H-terminated Si(111) (one H per surface Si atom), etch step (*Si)2SiBr2 → the surface without it + SiBr2(g) (SiBr2 leaving; once the site has reacted with 1 HBr), 1.15 nm² surface cell; HSE06-D3(BJ)//r2SCAN+rVV10 (remark: r2SCAN+rVV10 missed its lab check on barriers; the saddle may be that of another motion); ΔE‡ 2.78 eV; E$_a$,rev (from adsorbed products) 0.20 eV; overall activation energy (maximum energy rise from any state to any later state, desorption included) 3.39 eV
short-circuited VN(001)/PbTiO$_3$(001)/VN(001) heterostructure with PbTiO$_3$ in the tetragonal P4mm phase, 16 cation planes thick, ending in TiO2 below and PbO above, rock-salt VN strained to fit the film, abrupt single-domain model, polarized toward the top interface; PBEsol on r2SCAN+rVV10 geometries (remark: not checked against measurements; the electrode is strained by up to 5.3%; sensitive to spin; carriers spilled into the film in r2SCAN+rVV10, so barriers and fields reflect a pinned band edge, not the interface); out-of-plane E-field in the film (negative if depolarizing) -0.5 MV/cm
reaction Rh(EtCp)(chd)* → Rh(chd)* + (EtCp)* on Rh(211) precovered with 7.3 CO per nm², 1.78 nm² cell, chd: 1,3-cyclohexadiene; r2SCAN+rVV10//rev-vdW-DF2 (remark: the same calculation in rev-vdW-DF2 missed its lab check on clean surfaces' barriers; the barrier may be far too high, as the path may not begin at the reactant's lowest pose; a lower path may have been missed; the slab's lower magnetic state isn't used); forward barrier E$_a$,fwd, referenced to the adsorbed reactant 1.39 eV; transition-state energy referenced to the vapor-phase reactant -1.84 eV
Pb substituting for Cu at the Σ9 (221)[1-10] symmetric tilt grain boundary in fcc Cu, one Pb atom per 0.39 nm² of boundary, pulled along its normal at 0 K with the lateral lattice held, 80-site bicrystal 5.1 Å across at its narrowest with boundaries 12 Å apart, strain counted from the clean bicrystal's length, tension positive; GGA-PBEsol; normal traction at 0% strain -4.9 GPa; normal traction at 3% strain 0.2 GPa; normal traction at 6% strain 4.5 GPa; normal traction at 9% strain 8.3 GPa; normal traction at 12% strain 10.1 GPa; normal traction at 15% strain 12.9 GPa